First-principles data

Formula, Symmetry, Theory, Mixing enthalpy with respect to I-42m CdIn2SnAs4 and I-42m CdGa2SnAs4 [meV atom⁻¹]
SnGaInCdAs4, "I-4, tetragonal", vdW-DF3-opt2, -2.511